Simulation summary

Calculations on Cl4Ge (I-43m, #217) with HSE06 yield a calculated direct gap Eg^dir of 5.82 eV. Calculations on O3PbZr (R3c, #161) with DD-r2SCANH with spin-orbit coupling yield a calculated band-gap energy of 4.39 eV. With r²SCAN, we obtain for In2Pb (P6/mmm) a mass density of 8.56 g/cc, a cohesive energy per atom of 2.51 eV/atom and a Fermi-level density of states of 0.478 per eV per atom. Calculations on rock salt CZr (Fm-3m, #225) with PBEsol yield a mass density of 6.74 g/cc and a Fermi-level density of states of 0.15 per eV per atom. Experiment gives it a density of 6.7 g/cm³ (fcc). Calculations on BiCsPb (Imm2, #44) with r²SCAN yield a Fermi surface complexity factor at 600 K for an electron concentration of 10²⁰ cm⁻³ of 5.4, a Nv*K* for holes (p = 10²⁰ cm⁻³, T = 600 K) of 4.1 and a ratio of best-axis to polycrystalline power factor (p-type) of 2.82. With HSE06, we obtain for MgPb3Te5Zn (R3m, #160) a calculated direct gap Eg^dir of 1.72 eV. Calculations on ZrSeS2 (P21/m) with r2SCAN+rVV10 yield a V/N of 21.7 Å^3/atom. With HSE06, we obtain for Mg6N2PSb (P4/mmm, #123) a heat of formation of -0.73 eV/atom.